Simulation summary

Task: estimate the SCAN+rVV10 result for the Ru_Ti× defect in cubic K2 O6 Ru1 Ti1 (space group Fm-3m, cubic) (relative to the pure elements, supercell of 40 atoms) (remark: doubtful: it includes the strain energy of another functional's geometry).
Answer: formation energy 6.70 eV

Task: estimate the r2SCAN result for the V_Zn× defect (site 1 of 2) in monoclinic Cd1 Mg1 O3 Zn1 (space group P2/m, monoclinic) (relative to the pure elements, supercell of 24 atoms).
Answer: formation energy 4.18 eV